Measurements on Bi (R-3m) find a cohesive energy of 207.1 kJ/mol (sublimation enthalpy at 298 K). Measurements on Bi (phase not stated) find a density of 9.8 g/cm³ (solid phase). Calculations on Bi in P-3m1 with r2SCAN+rVV10 yield a density of 9.09 g/cm³, an energy above competing phases of 60 meV/atom, a cohesive energy of 2.46 eV/atom and a states at Fermi level of 0.19 per eV per atom. Calculations on cubic YMnCo4 in F-43m with DFT (r2SCAN) yield a density of 7.53 g/cm³, an energy above competing phases of 32 meV/atom, a cohesive energy of 4.50 eV/atom and a states at Fermi level of 1.11 per eV per atom. Measurements on MnGeN2 (Pna21) find a density of 5.15 g/cm³ (MgGeN2 type, orthorhombic, hydrostatic displacement in CCl4). Calculations on wurtzite-derived MnGeN2 with DFT (r2SCAN) yield a density of 5.46 g/cm³, an energy above competing phases of 7 meV/atom and a cohesive energy of 4.57 eV/atom. With DFT (r2SCAN), we obtain for hexagonal Ag2HfO3 in P6_3cm (treated as non-magnetic) a density of 8.03 g/cm³ and a cohesive energy of 5.38 eV/atom. Calculations on triclinic SrV4O10 in P-1 with r2SCAN+U yield a density of 3.89 g/cm³ and an energy above competing phases of -8 meV/atom. Experiment gives KAlH4 (Pnma) a density of 1.24 g/cm³. With DFT (r2SCAN), we obtain for orthorhombic KAlH4 in Pnma a density of 1.28 g/cm³, an energy above competing phases of -40 meV/atom and a cohesive energy of 2.57 eV/atom. Calculations on Co2Sb2O5 in P21/c with r2SCAN+U+rVV10 yield a density of 5.58 g/cm³ and an energy above competing phases of 80 meV/atom. Calculations on monoclinic SrIn2GeO6 in P2_1/c with DFT (r2SCAN) yield a density of 5.70 g/cm³, an energy above competing phases of 91 meV/atom and a cohesive energy of 4.87 eV/atom. With vdW-DF3-opt2, we obtain for tetragonal LaBiOSeS in P4/nmm a density of 6.62 g/cm³ and an energy above competing phases of 49 meV/atom. With r2SCAN+U, we obtain for tetragonal Cu4VO4 in I-4m2 a density of 4.52 g/cm³ and an energy above competing phases of 154 meV/atom. Calculations on triclinic Pd2Sn2S15 in P1 with r2SCAN+rVV10 yield a density of 3.42 g/cm³, an energy above competing phases of 35 meV/atom and a cohesive energy of 3.50 eV/atom. With DFT (r2SCAN), we obtain for triclinic BaCrMoTe4 in P-1 a density of 5.94 g/cm³, an energy above competing phases of 81 meV/atom, a cohesive energy of 3.69 eV/atom and a states at Fermi level of 0.28 per eV per atom. With r2SCAN+rVV10, we obtain for orthorhombic Ni2InSb3 in C222_1 a density of 8.30 g/cm³, an energy above competing phases of 216 meV/atom, a cohesive energy of 3.51 eV/atom and a states at Fermi level of 0.52 per eV per atom. Calculations on monoclinic Sr2YPSe6 in P2_1 with DFT (r2SCAN) yield a density of 4.27 g/cm³, an energy above competing phases of 108 meV/atom and a cohesive energy of 4.12 eV/atom. Calculations on orthorhombic ZnSnSe2 in Pna2_1 with r2SCAN+rVV10 yield a density of 5.51 g/cm³, an energy above competing phases of 127 meV/atom and a cohesive energy of 3.17 eV/atom. With r2SCAN+rVV10, we obtain for CoHf2Se6 in P-3m1 a density of 7.14 g/cm³, an energy above competing phases of 46 meV/atom and a cohesive energy of 4.95 eV/atom. With r2SCAN+rVV10, we obtain for orthorhombic Mo2CoAs3 in Immm a density of 8.87 g/cm³, an energy above competing phases of 152 meV/atom, a cohesive energy of 4.51 eV/atom and a states at Fermi level of 0.31 per eV per atom. With DFT (r2SCAN), we obtain for Pd2Se in Pnma a density of 9.70 g/cm³, an energy above competing phases of 103 meV/atom, a cohesive energy of 3.75 eV/atom and a states at Fermi level of 0.56 per eV per atom. Calculations on rhombohedral NaCd6Al5As4S8 in R3m with r2SCAN+rVV10 yield a density of 4.04 g/cm³, an energy above competing phases of 30 meV/atom and a cohesive energy of 3.51 eV/atom. Calculations on monoclinic Cs2RbFeBr5F in Cm with r2SCAN+U yield a density of 3.98 g/cm³ and an energy above competing phases of 30 meV/atom. When NiTiO3 (hexagonal, R-3) is measured, the density is 5 g/cm³ (298 K). Calculations on LiNbO3-type NiTiO3 with r2SCAN+U yield a density of 5.08 g/cm³. Calculations on tetragonal SrCaSc2O5 in P4/mmm with DFT (r2SCAN) yield a density of 3.86 g/cm³, an energy above competing phases of 225 meV/atom and a cohesive energy of 6.23 eV/atom. Calculations on monoclinic GeMoO5 in P2_1/c with r2SCAN+rVV10 yield a density of 5.71 g/cm³, an energy above competing phases of 61 meV/atom and a cohesive energy of 5.42 eV/atom. Calculations on monoclinic GeIrO3 in Pm with DFT (r2SCAN) yield a density of 10.06 g/cm³, an energy above competing phases of 104 meV/atom, a cohesive energy of 5.18 eV/atom and a states at Fermi level of 0.19 per eV per atom. Calculations on hexagonal Ba2CeTi3H3O6 in P6_3/mmc with DFT (r2SCAN) yield a density of 5.68 g/cm³, an energy above competing phases of 51 meV/atom, a cohesive energy of 5.53 eV/atom and a states at Fermi level of 0.27 per eV per atom. Calculations on rhombohedral Mn2VS3 in R-3m with r2SCAN+rVV10 yield a density of 4.30 g/cm³, an energy above competing phases of 16 meV/atom and a cohesive energy of 4.68 eV/atom. Calculations on tetragonal NdPd3H4 in P-4n2 with r2SCAN+rVV10 yield a density of 9.05 g/cm³, an energy above competing phases of 12 meV/atom and a states at Fermi level of 0.04 per eV per atom. Calculations on orthorhombic YGa3Ge in Pnma with DFT (r2SCAN) yield a density of 5.80 g/cm³, an energy above competing phases of -7 meV/atom, a cohesive energy of 3.78 eV/atom and a states at Fermi level of 0.22 per eV per atom. Calculations on Cd3Be2O5 in P-421m with DFT (r2SCAN) yield a density of 6.73 g/cm³, an energy above competing phases of 42 meV/atom, a cohesive energy of 4.40 eV/atom and a states at Fermi level of 0.02 per eV per atom. In the lab, TiCu (amorphous) shows a density of 6.25 g/cm³. With DFT (r2SCAN), we obtain for γ-TiCu in P4/nmm a density of 6.56 g/cm³, a cohesive energy of 4.43 eV/atom and a states at Fermi level of 0.584 per eV per atom. With r2SCAN+rVV10, we obtain for RbN in C2/m a density of 2.32 g/cm³, an energy above competing phases of 11 meV/atom, a cohesive energy of 2.99 eV/atom and a states at Fermi level of 0.38 per eV per atom. Calculations on PtIr2O6 in Pmn21 with DFT (r2SCAN) yield a density of 11.69 g/cm³, an energy above competing phases of 5 meV/atom, a cohesive energy of 4.94 eV/atom and a states at Fermi level of 0.33 per eV per atom.